Computed values

Formula & Space group & Case & Theory & Remark & Result \\
\hline
ordered In$_{0.75}$Al$_{0.25}$As & P-43m & Si-on-In substitution (SiIn), ordered alloy, under the most favorable growth conditions for the defect, Δμ_Si = -0.14 eV and Δμ_In = -0.64 eV relative to the elemental phases & r2SCAN+rVV10 with HSE06 band edges & not checked against measurements & formation energy E$_{f}$ of the defect with charge +1 for a Fermi level at the top of the valence band -0.34 eV; formation energy with the Fermi level at midgap 0.18 eV \\
additional silicon atom in the amorphous Ti$_{47}$N$_{33}$O$_{20}$ matrix & - & relaxed from the largest voids, site-averaged & r²SCAN & a learned potential made the glass & atoms-in-molecules (AIM) charge on Si at the saddle of the easiest diffusion jump 1.55 e; V$_{B}$(Si) at the TS of the lowest-E$_{a}$ hop 11.2 Å³; Si magnetic moment at the saddle point of the easiest hop 0.0 μ_B; nearest-neighbour distance of Si at the saddle point of the lowest-barrier hop 1.76 Å \\
a-SiO$_{2}$ with OH:Si = 1:6 (Si$_{36}$O$_{75}$H$_{6}$ cell) & - & reaction Si-O + HCl → Si-Cl + H-O of one molecule with one Si-O bond, attack on the Si of an SiO4 unit at one 1.64 Å bond chosen for a low saddle point, leaving O shared by 2 Si with a bridging angle of 125° & r2SCAN+rVV10 & barely checked against measurements; the glass is a bond-switching model; probably about 0.2 eV too low, to judge by coupled cluster on molecules; the highest of 2 saddles; a higher saddle may lie on the way & energy of the activated complex relative to the free gas and the bare glass 0.63 eV; ΔE‡ relative to the molecule's lowest minimum beside the bond 1.06 eV \\
bare Cu(111) & - & reaction Hf(OtBu)4 → C16H35HfO4* + H* (by C-H scission; Hf(OtBu)4 = tetrakis(tert-butoxo)hafnium) at a full inhibitor layer of butylphosphonic acid (bound by BuPO3H2 → PC4H10O3* + ½ H2; 5.4 per nm²), 1.48 nm² cell, gas at 10 Pa & transition-state theory on r2SCAN+rVV10 & not checked against measurements; a surface atom is drawn up, over an unknown barrier; from a constrained structure, not a true saddle; with estimated vibrations & activation energy of the reaction from the adsorbed state, from the local Arrhenius slope at 250 °C 3.43 eV; log10 of the prefactor of the reaction from the adsorbed state in s⁻¹ at 250 °C 11.6; log10 of the surface reaction rate constant relative to the adsorbed state, k in s⁻¹, T = 250 °C -21.5; log10 of the reactive sticking probability at 250 °C -37.3 \\
step in which adsorbed Al(CH3)3 and adsorbed RuF5 react to give adsorbed Al(CH3)3F and adsorbed RuF4 on Al-terminated RuAl(100) & - & - & harmonic transition-state theory on rev-vdW-DF2 & this method missed its lab check on barriers; DFT didn't follow the whole path & 300 °C reverse rate constant per site at unit coverages, log10(k/s⁻¹) -5.8 \\
gaseous Si(OH)3(OEt) & - & name: ethoxytrihydroxysilane & ωB97X-D3(BJ) & - & net atomic charge of silicon in the Hirshfeld scheme 0.56 e; net Hirshfeld charge per coordinated OH group -0.15 e; Hirshfeld charge on the ethoxy ligand -0.13 e \\
wurtzite AlN with 16.7% Sc on the cation sublattice, the Sc atoms filling neighboring basal planes in turn & - & fully relaxed Al$_{40}$Sc$_{8}$N$_{48}$ supercell, single-domain & r²SCAN & - & elastic constant C$_{11}$ 353 GPa; elastic constant C$_{12}$ 130 GPa; elastic constant C$_{13}$ 118 GPa; elastic constant C$_{33}$ 318 GPa; elastic constant C$_{44}$ 94 GPa \\
the reaction Mo(N(CH3)2)* → Mo(CH3NCH2)* + H* on Mo(111) & - & - & RPBE//rev-vdW-DF2 & the barrier may be too low, as DFT didn't follow the whole path & forward activation barrier from the adsorbed reactant 0.62 eV \\
Cl-Si(100) surface (2×1, 1 Cl on each dimer atom) & - & etch step (*Si)2(*SiCl)Si• + COF2(g) → (*Si)2(*SiCl)SiF + COF(g) (the dangling bond taking F from COF2), A$_{cell}$ = 1.18 nm² & rev-vdW-DF2//r2SCAN+rVV10 & r2SCAN+rVV10 missed its lab check on barriers; semilocal DFT tends to lower or remove radicals' barriers & transition-state energy minus the sum of the isolated reactant energies 0.71 eV; reverse barrier height measured from the adsorbed product state 1.26 eV \\
hydroxylated α-Al2O3(0001), with 15.3 bridging OH per nm² & - & band of the O-H stretch of OH bonded to two Al (the higher in wavenumber of 2 such; 3 modes per cell) at the reacting site before the step O-H* + MoF6 → O-MoF5* + HF, 1.4 nm² cell & r2SCAN+rVV10 & - & average bond length for the stretching mode 0.957 Å; Cartesian spring constant between the bonded atoms along the internuclear axis 51.1 eV/Å² \\
BN & F-43m & coherent twin boundary on (111), rotation twin, p = 2×10²⁰ cm⁻³ & r²SCAN & not checked against measurements & fault energy per unit area 93.3 mJ/m² \\
bare Ru(0001) & - & reaction Ru(C6H6)(chd) → Ru(chd)* + C6H6* (Ru(C6H6)(chd) = (benzene)(1,3-cyclohexadiene)ruthenium) at a full inhibitor layer of acetylacetone (enol) (bound by Hacac → C5H7O2* + ½ H2; 2.5 per nm²), 1.57 nm² cell, gas at 10 Pa & transition-state theory on rev-vdW-DF2//r2SCAN+rVV10 & not checked against measurements; an upper limit; from a constrained structure, not a true saddle; the final products' energy is unknown; the inhibitors move aside, over an unknown barrier; the true top may be higher; with estimated vibrations & log10 of the net rate per site in s⁻¹ at 150 °C, ignoring competing reactions -22.7; log10 of the net rate per site in s⁻¹ at 250 °C, ignoring competing reactions -18.8; log10 of the net rate per site in s⁻¹ at 350 °C, ignoring competing reactions -16.1 \\
H adatom layer on the (111) face of rhodium & - & slab cell with a surface area of 1.01 nm² & RPBE//rev-vdW-DF2 & - & mean reaction energy per adsorbate for forming the adlayer from H$_{2}$(g), at 1.0 nm⁻² -0.37 eV; mean reaction energy per adsorbate for forming the adlayer from H$_{2}$(g), at 4.0 nm⁻² -0.37 eV; mean reaction energy per adsorbate for forming the adlayer from H$_{2}$(g), at 6.0 nm⁻² -0.36 eV; mean reaction energy per adsorbate for forming the adlayer from H$_{2}$(g), at 7.9 nm⁻² -0.36 eV; mean reaction energy per adsorbate for forming the adlayer from H$_{2}$(g), at 9.9 nm⁻² -0.35 eV; mean reaction energy per adsorbate for forming the adlayer from H$_{2}$(g), at 11.9 nm⁻² -0.35 eV \\
single Co atom on freestanding monolayer 1H-MoSe$_{2}$ with a V_Mo defect & - & adsorption geometry, 80-atom sheet under periodic boundary conditions & r2SCAN+rVV10 & - & HOMO energy relative to the vacuum level on the atom's side -5.13 eV; E$_{LUMO}$ − E$_{vac}$ (atom side) -4.67 eV \\
CrB-type AlHf & - & r²SCAN geometry, a < c < b setting & r²SCAN & - & (ρ₀λ)_a, constant mean free path 7.08 ×10⁻¹⁶ Ω m²; resistivity–mean free path product for transport along b, constant-λ approximation 21.3 ×10⁻¹⁶ Ω m²; product of bulk resistivity and electron mean free path for current along c, with constant mean free path 20.0 ×10⁻¹⁶ Ω m²; constant-mean-free-path ρλ (harmonic mean over the three principal axes) 12.6 ×10⁻¹⁶ Ω m² \\
process Ge(OH)$_{3}$(OGe(OH)$_{3}$) + H$_{2}$O → Ge(OH)$_{4}$ + Ge(OH)$_{4}$ under aqueous conditions & - & pure water as a continuum only, non-dissociated solutes at 1 mol/L & LC-ωPBE-D3(BJ)/SMD//B3LYP-D4 & checked against only a few measurements & free-energy change ΔG from reactants to products at 25 °C -6.9 kJ mol⁻¹ \\
octafluorocyclobutane adsorbed on α-cristobalite SiO2(101) with 2.4 OSiMe3 and 2.4 OH per nm² & - & molecular adsorption, coverage 0.61 nm⁻² & r2SCAN+rVV10 & not checked against measurements; distant slab atoms move, so it may depend on the cell's size; one of several forms of this termination & electronic adsorption energy ΔE$_{ads}$, exothermic negative -0.35 eV \\
polar orthorhombic (Pca21) HfO$_{2}$ with Gd on 6.25% of the cation sites and compensating vacancies on 1.56% of the O sites & - & (111) thin film under +1% epitaxial strain, equal biaxial, one Hf$_{30}$Gd$_{2}$O$_{63}$ SQS supercell, single-domain, Cartesian 1 along the longest lattice vector of the polar cell, 3 along +P with fluorite as the zero of polarization & r²SCAN & not checked against measurements & piezoelectric modulus e$_{33}$ -1.28 C m⁻²; piezoelectric modulus e$_{31}$ -2.17 C m⁻²; piezoelectric modulus e$_{32}$ -1.56 C m⁻²; piezoelectric modulus e$_{15}$ -0.37 C m⁻²; piezoelectric modulus e$_{24}$ 0.57 C m⁻² \\
bare Co(0001) surface & - & reaction AlMe2(OiPr) → C5H12AlO* + H* (by C-H scission; AlMe2(OiPr) = isopropoxodimethylaluminium), in-plane cell area 0.84 nm² & rev-vdW-DF2//r2SCAN+rVV10 & not checked against measurements & E(adsorbed products) − E(separated reactants), with the surface annealed -2.23 eV \\
single gas-phase pair of neutral H and Li atoms & - & lowest unrestricted SCF solution located & scalar-relativistic r2SCAN & - & ⟨S²⟩ value at R = 0.05 Å 0.00; ⟨S²⟩ value at R = 0.07 Å 0.03; ⟨S²⟩ value at R = 0.1 Å 0.17; ⟨S²⟩ value at R = 0.125 Å 0.24; ⟨S²⟩ value at R = 0.15 Å 0.33; ⟨S²⟩ value at R = 0.2 Å 0.49 \\
gas-phase dissociative electron attachment e⁻ + SiH3(CH2tBu) → SiH2(CH2tBu)⁻ + H & - & - & CCSD(T)//ωB97X-D3(BJ) & not checked against measurements & thermochemical threshold at 0 K 2.64 eV \\
hydroxylated monoclinic HfO2(001), with 7.6 bridging OH per nm² & - & reaction O-H* + AlMe2(OiPr) → O-AlMe(OiPr)* + CH4 (first ligand exchange), A$_{cell}$ = 1.06 nm² & r2SCAN+rVV10 & - & post-reaction HOMO level of the slab relative to E$_{vac}$ (any gaseous by-product removed) -6.24 eV; E$_{LUMO}$ of the reacted slab vs. vacuum (any gas-phase product removed) -1.77 eV; reaction-induced change in the cell's outward surface dipole, with any gaseous byproduct removed, relative to the surface before the step 0.32 e Å \\
polar o-phase (Pca21) HfO$_{2}$ (100) film with 6 layers of metal ions and vacuum on both sides & - & polar axis c, 1×2 cell, bare, doped with 1 Ti for Hf per 51 Å² cell, dopants in the outermost cation layer & LDA on r2SCAN+rVV10 geometries & not checked against measurements & energy to dissolve rutile TiO$_{2}$ in the host and precipitate monoclinic HfO$_{2}$ -0.827 eV per Ti; vacuum-level offset of the doped film minus that of the undoped film (dopant-side face relative to the opposite face) 0.74 eV \\
R-stacked bilayer WSe$_{2}$ sliding from the AbA BcB to the AbA CaC configuration & - & +1% equibiaxial strain, bottom-up stacking notation, uppercase anions & LDA & the same calculation in r2SCAN+rVV10 missed its lab check & width of a shear domain wall in the Frenkel–Kontorova model 3.69 nm \\